First-principles data

C1 Si3 (space group P-4m2), at a (001) biaxial strain of +1.2% / PBEsol / density of states within about 0.4 eV of the Fermi energy 0.141 states/eV per atom
Al3 Ba3 Ge1 Si2 (space group R32) / PBE / density of states within about 0.4 eV of the Fermi energy 0.528 states/eV per atom / alloy formation enthalpy from the P-6m2 parent compounds BaAlGe and BaAlSi -0.115 meV atom⁻¹
InGaTe2 (space group Pm), Cd substituting for In (site 1 of 3), 16.7% Cd / PBEsol+D3(BJ) / density of states within about 0.4 eV of the Fermi energy 0.393 states/eV per atom
bcc Nb / PBE (remark: doubtful) / density of states within about 0.4 eV of the Fermi energy 1.402 states/eV per atom
C3 N1 Ti2 Zr2 (space group R3m), substitutional niobium impurity at the titanium site (Nb_{Ti}) (next to 6 C), doped with 12.5% niobium / r2SCAN / density of states within about 0.4 eV of the Fermi energy 0.226 states/eV per atom
In1 Mg2 Sn1 (space group Cmmm) / r2SCAN+SOC (remark: doubtful: the k-mesh, or the interpolation on it, may be too coarse) / density of states within about 0.4 eV of the Fermi energy 0.343 states/eV per atom
Co1 O1 Pd1 S1 (space group R3m) / PBEsol / density of states within about 0.4 eV of the Fermi energy 0.539 states/eV per atom
Mo1 N6 Ta3 W2 (space group P3) / rVV10 (remark: doubtful: the average over energy may be far from the value at the Fermi level itself, and can even change the other way) / density of states within about 0.4 eV of the Fermi energy 0.438 states/eV per atom
dhcp Ag / LDA (remark: doubtful) / density of states within about 0.4 eV of the Fermi energy 0.271 states/eV per atom
Mo3 Si3 W2 (space group C2/c), substitutional germanium impurity at the silicon site (Ge_{Si}) (next to 4 Mo, 2 Si and 4 W), 1 out of 12 / r2SCAN / density of states within about 0.4 eV of the Fermi energy 0.553 states/eV per atom
Nb1 O6 Sr2 Ti1 (space group I4/m), substitutional barium impurity at the strontium site (Ba_{Sr}), 1 out of 6 / vdW-DF-cx / density of states within about 0.4 eV of the Fermi energy 0.212 states/eV per atom
Co4 Ga1 Mn2 Si1 (space group R-3m), neutral manganese-on-silicon antisite defect (Mn_{Si}), 32 atoms per supercell / r2SCAN / density of states within about 0.4 eV of the Fermi energy 0.463 states/eV per atom / spin polarization around the Fermi energy 58.12 % / total magnetization of the cell 39.33 μ_B / highest spin magnetic moment among all atomic sites 3.041 μ_B